| Crystal | Symmetry | Case | Method | Remark | DOS within ~0.2 eV of E_F [states/eV per atom] |
|---|---|---|---|---|---|
| Al6FeMo(010) surface | C2/m | thickness t = 7.3 Å | PBEsol | doubtful | 0.766 |